First-principles data

PBEsol on HSE06 geometries run on α-quartz GeO2 [P3121], Hf on Ge's site next to P on Ge's site, charge 0, spin 1/2, about C1 symmetry, nucleus: Ge with 4 O at 1.73 to 1.75 Å, 3.2 Å from the atom with the most spin (remark: this charge is never the stable one) finished: nuclear quadrupole coupling constant CQ of ⁷³Ge = 10.1 MHz, spin-up minus spin-down electron count in the atom's Voronoi cell = 0.018 electrons
DFT-HSE06 run on 4H-SiC [P63mc], Al on Si's site next to Ge on Si's site, 4H polytype, charge 0, spin 1/2, on the hexagonal site of Si and the hexagonal site of Si, about C1 symmetry, nucleus: Ge with 4 C at 1.95 to 1.98 Å, part of the defect, 4.84 Å from the atom with the most spin (remark: probably depends on the cell's size) finished: nuclear quadrupole coupling constant CQ of ⁷³Ge = -15.2 MHz, asymmetry parameter of the electric-field-gradient (EFG) tensor = 0.17, spin-up minus spin-down electron count in the atom's Voronoi cell = 0.009 electrons, atomic s spin population ρs (PAW sphere) = -0.003 electrons, p-orbital spin population in the atom's PAW sphere = 0.011 electrons, d-orbital spin population in the atom's PAW sphere = 0.006 electrons
DFT-HSE06 run on α-Al2O3 [R-3c, #167], La replacing Al complexed with Ge replacing Al, charge 0, spin 1/2, about C1 symmetry, nucleus: Ge with 6 O at 1.94 to 2.15 Å, part of the defect and with the most spin (remark: this charge is never the stable one) finished: nuclear quadrupole coupling constant CQ of ⁷³Ge = 19.4 MHz, asymmetry parameter of the electric-field-gradient (EFG) tensor = 0.45, spin-up minus spin-down electron count in the atom's Voronoi cell = 0.404 electrons, atomic s spin population ρs (PAW sphere) = 0.397 electrons, p-orbital spin population in the atom's PAW sphere = 0.022 electrons
r2SCAN on HSE06 geometries run on wurtzite AlN, O replacing N complexed with Ge replacing Al, charge +1, spin 1/2, about Cs symmetry, nucleus: Ge with 3 N at 1.89 to 1.90 Å, part of the defect and with the most spin (remark: this charge is never the stable one) finished: nuclear quadrupole coupling constant CQ of ⁷³Ge = -7.05 MHz, spin-up minus spin-down electron count in the atom's Voronoi cell = 0.432 electrons